First-principles data

[PBE] beta-Cu2P2O7 in C2/m, monoclinic, (110) face, slab thickness = 15.6 Å: largest on-site spin moment = 0.634 μB